Calculated properties

r2SCAN ΔSCF on r2SCAN+rVV10 geometries gives a surface Si atom (bonded to 3 N, and to O of the adsorbate; 0.2 Å below the adsorbate-free surface's top heavy atom) beside reacted O3 (split into O (on Si) and O2 (on N and Si)) on clean β-Si$_3$N$_4$(0001) surface (θ = 0.67 nm⁻²) (remark: its lab check passed, but had no case like this; the surface is metastable, as it has a lower form; other products may be lower) a Si 2p3/2 core-level binding energy (CLBE, from the surface's pre-adsorption vacuum level, aligned to one measured peak) of 106.42 eV, a silicon 2p3/2 core-electron binding energy shift (ΔCEBE) from the same level in the substrate of -0.39 eV, a Si 2p3/2 initial-state shift vs. the substrate line of -0.46 eV and a Si 2p3/2 final-state shift vs. the substrate line of 0.07 eV.